scandium indium nitride ScIn2N3 (P-3m1)
functional: r²SCAN
min. optical phonon freq. at Γ (imag. as negative): 110.0 cm^-1
orientation-averaged phonon thermal conductivity at 300 K: 12.11 W/m·K
lattice thermal conductivity perpendicular to the c axis at 300 K: 12.69 W/m·K
phonon thermal conductivity along the c-axis at 300 K: 10.96 W/m·K
average lattice thermal conductivity of the isotopically pure crystal at 300 K: 12.12 W/m·K

lanthanum palladium copper germanide La2PdCuGe2 (P-6m2), at 3 GPa
functional: MACE-MPA-0 (machine-learned potential)
min. optical phonon freq. at Γ (imag. as negative): 26.16 cm^-1

Sc2MoAl2Ga (C2/m), +1.8% shear strain between [010] and [100]
functional: GGA-PBEsol
min. optical phonon freq. at Γ (imag. as negative): 124.2 cm^-1

strontium indium lead chloride SrIn2PbCl6 (R3)
functional: PET-MAD-S 1.6 (machine-learned potential)
min. optical phonon freq. at Γ (imag. as negative): 30.27 cm^-1